Within r2SCAN+rVV10, CsGaS2-mC16 (C2/c) is found to have a density of 3.67 g/cm³, an energy above competing phases of 26 meV/atom and a cohesive energy of 3.75 eV/atom.